{"formula": "ordered Ga0.5Al0.5Sb", "sg": "R3m", "xc": "PBE0@PBE", "calculated band gap [eV]": 1.18}
{"formula": "ScVSi4", "case": "(110) surface slab, ~8 Å thick, indexed on the ordered crystal's axes, outermost Sc replaced by La", "xc": "DFT-r2SCAN", "remark": "doubtful: the cells may differ in a second way, such as a distortion that only some of them made, so their differences needn't come from the stated change", "net magnetic moment [μB per atom]": 0.21}
{"formula": "Sr3AsBr3", "sg": "Pm-3m", "xc": "DFT-r2SCAN", "calculated widest gap near the Fermi level [eV]": 1.858, "calculated gap between filled and empty levels [eV]": 1.858}
{"formula": "Cs3BrI2", "sg": "P4/mmm", "case": "(110) surface, 9.4 Å film", "xc": "HSE06@PBE", "electron affinity [eV]": 1.20}
{"formula": "(110) calcium boride surface", "sg": "Pm-3m", "case": "14.7 Å thin film", "xc": "DFT-r2SCAN", "mean distance to the nearest neighbour [Å]": 1.857, "distance between the film's outermost nuclei [Å]": 13.42, "shortest distance between two atoms [Å]": 1.636}
{"formula": "wurtzite InN", "sg": "P63mc", "xc": "PET-MAD-S 1.6 (machine-learned potential)", "formation energy [eV per atom]": -0.13, "experiment": "formation enthalpy = -17 kJ/mol"}
{"formula": "(010) CsHClF surface", "sg": "Ima2", "case": "10.3 Å thin film", "xc": "DFT (LDA)", "electron affinity [eV]": 2.04}
{"formula": "BaCa2F6", "sg": "Immm", "xc": "PET-MAD-S 1.6 (machine-learned potential)", "formation energy [eV per atom]": -4.20}